Calculations on an O atom (neighbours Ga at 1.92 Å (which has 4 O), Ga at 1.97 Å (4 O), In at 2.18 Å (5 O); 2.51 Å from the defect) at an O vacancy (charge +2; the missing O was bonded to 1 In and 2 Ga; nearest metals Ga at 2.3 Å, In at 2.3 Å, Ga at 2.8 Å, Ga at 3.2 Å and Ga at 3.2 Å) in non-crystalline In–Ga–Zn oxide with [In]:[Ga]:[Zn] = 1:3:2 (spectral broadening 1 eV, measured ZnO peak used as the energy calibration standard) with LAK with a full core hole on r²SCAN geometries (remark: such values missed their lab check; a learned potential made the glass) yield a photon energy at which the O K-edge absorption cross section first reaches 0.25 Mb of 531.61 eV, a normalized first moment of the O K-edge XAS spectrum over 528–548 eV of 538.54 eV, a position of the 1st of 5 absorption peaks at the O K edge of 532.8 eV, an O K-edge NEXAFS peak energy (2nd peak out of 5) of 535.0 eV, an oxygen K-edge NEXAFS peak position (3rd peak out of 5) of 536.9 eV and an energy of the 4th of 5 peaks in the oxygen K-edge X-ray absorption spectrum of 540.1 eV.
Calculations on an O atom (neighbours Ga at 1.84 Å (which has 4 O), Ga at 1.89 Å (4 O), Ga at 1.93 Å (4 O)) in Ga2O3 with an amorphous structure (undefected host, quenched structure no. 7, broadening width 1 eV, energies corrected to reproduce the experimental peak in ZnO) with r²SCAN with a full core hole (remark: such values missed their lab check; a learned potential made the glass) yield a photon energy at which the O K-edge absorption cross section first reaches 0.25 Mb of 532.98 eV, a normalized first moment of the O K-edge XAS spectrum over 528–548 eV of 538.83 eV, a position of the 1st of 2 absorption peaks at the O K edge of 534.3 eV and an O K-edge NEXAFS peak energy (2nd peak out of 2) of 538.5 eV.
With r²SCAN with half a core hole, we obtain for an O atom (of a hydroxyl; neighbours In at 2.17 Å (which has 5 O), In at 2.33 Å (6 O), In at 2.34 Å (5 O); H at 0.970 Å; 0.97 Å from the defect) at interstitial H (charge +1; as a hydroxyl; nearest metals In at 2.5 Å, In at 2.5 Å, In at 2.6 Å, In at 2.7 Å and In at 3.5 Å) in indium zinc oxide (amorphous, 1 In per 2 Zn) (spectral broadening 1 eV, measured ZnO peak used as the energy calibration standard) (remark: such values missed their lab check; a learned potential made the glass; includes a lasting rearrangement of the glass) a photon energy at which the O K-edge absorption cross section first reaches 0.25 Mb of 533.08 eV, a normalized first moment of the O K-edge XAS spectrum over 528–548 eV of 539.60 eV, a position of the 1st of 3 absorption peaks at the O K edge of 537.7 eV, an O K-edge NEXAFS peak energy (2nd peak out of 3) of 540.4 eV and an oxygen K-edge NEXAFS peak position (3rd peak out of 3) of 544.8 eV.
Calculations on an O atom (neighbours Ga at 1.84 Å (which has 5 O), Ga at 1.86 Å (4 O), In at 2.15 Å (5 O)) in amorphous In-Ga-Zn oxide (In:Ga:Zn = 1:2:1) (defect-free, quenched sample 6, 1 eV broadening, energy scale calibrated to ZnO's measured peak) with r²SCAN with a full core hole (remark: such values missed their lab check; a learned potential made the glass) yield a photon energy at which the O K-edge absorption cross section first reaches 0.25 Mb of 532.57 eV, a normalized first moment of the O K-edge XAS spectrum over 528–548 eV of 538.58 eV, a position of the 1st of 3 absorption peaks at the O K edge of 534.3 eV, an O K-edge NEXAFS peak energy (2nd peak out of 3) of 537.4 eV and an oxygen K-edge NEXAFS peak position (3rd peak out of 3) of 547.3 eV.
With LAK with a full core hole on r²SCAN geometries, we obtain for an O atom (neighbours Ga at 1.85 Å (which has 5 O), Ga at 1.85 Å (4 O), Zn at 2.08 Å (4 O)) in amorphous InGaZnO4 of low density (4.75 g/cm³) (defect-free, quenched sample 6, 1 eV broadening, energy scale calibrated to ZnO's measured peak) (remark: such values missed their lab check; a learned potential made the glass) a photon energy at which the O K-edge absorption cross section first reaches 0.25 Mb of 532.26 eV, a normalized first moment of the O K-edge XAS spectrum over 528–548 eV of 538.69 eV, a position of the 1st of 3 absorption peaks at the O K edge of 534.6 eV, an O K-edge NEXAFS peak energy (2nd peak out of 3) of 538.8 eV and an oxygen K-edge NEXAFS peak position (3rd peak out of 3) of 545.7 eV.
With LAK with a full core hole on r²SCAN geometries, we obtain for an O atom (of a hydroxyl; neighbours Zn at 2.06 Å (which has 4 O), Zn at 2.15 Å (4 O), In at 2.25 Å (6 O); H at 0.973 Å; 0.97 Å from the defect) at interstitial H (charge +1; as a hydroxyl; nearest metals Zn at 2.4 Å, Zn at 2.5 Å, In at 2.6 Å, Ga at 2.6 Å and Ga at 2.8 Å) in non-crystalline In–Ga–Zn oxide with [In]:[Ga]:[Zn] = 4:1:1 (spectral broadening 1 eV, measured ZnO peak used as the energy calibration standard) (remark: such values missed their lab check; a learned potential made the glass) a photon energy at which the O K-edge absorption cross section first reaches 0.25 Mb of 533.63 eV, a normalized first moment of the O K-edge XAS spectrum over 528–548 eV of 539.14 eV, a position of the 1st of 3 absorption peaks at the O K edge of 535.7 eV, an O K-edge NEXAFS peak energy (2nd peak out of 3) of 537.5 eV and an oxygen K-edge NEXAFS peak position (3rd peak out of 3) of 542.8 eV.
With r²SCAN with half a core hole, we obtain for an O atom (of a hydroxyl; neighbours Ga at 1.84 Å (which has 4 O), Ga at 1.95 Å (5 O); H at 0.977 Å; 0.98 Å from the defect) at interstitial H (charge +1; as a hydroxyl; nearest metals Ga at 2.4 Å, Ga at 2.4 Å, Ga at 2.8 Å, Zn at 2.9 Å and Ga at 3.0 Å) in amorphous Ga-Zn oxide (Ga:Zn = 5:1) (1 eV broadening, energy scale calibrated to ZnO's measured peak) (remark: such values missed their lab check; a learned potential made the glass) a photon energy at which the O K-edge absorption cross section first reaches 0.25 Mb of 534.79 eV, a normalized first moment of the O K-edge XAS spectrum over 528–548 eV of 540.73 eV, a position of the 1st of 3 absorption peaks at the O K edge of 539.0 eV, an O K-edge NEXAFS peak energy (2nd peak out of 3) of 542.5 eV and an oxygen K-edge NEXAFS peak position (3rd peak out of 3) of 547.0 eV.
With r²SCAN with half a core hole, we obtain for an O atom (of a hydroxyl; neighbours Ga at 1.90 Å (which has 4 O), Zn at 2.08 Å (4 O), Zn at 2.26 Å (5 O); H at 1.012 Å; 1.01 Å from the defect) at interstitial H (charge +1; as a hydroxyl; nearest metals Ga at 2.4 Å, Zn at 2.4 Å, Zn at 2.5 Å, Ga at 2.6 Å and Zn at 2.7 Å) in amorphous Ga-Zn oxide (Ga:Zn = 1:5) (1 eV broadening, energy scale calibrated to ZnO's measured peak) (remark: such values missed their lab check; a learned potential made the glass) a photon energy at which the O K-edge absorption cross section first reaches 0.25 Mb of 534.10 eV, a normalized first moment of the O K-edge XAS spectrum over 528–548 eV of 540.29 eV, a position of the 1st of 3 absorption peaks at the O K edge of 538.2 eV, an O K-edge NEXAFS peak energy (2nd peak out of 3) of 541.3 eV and an oxygen K-edge NEXAFS peak position (3rd peak out of 3) of 545.7 eV.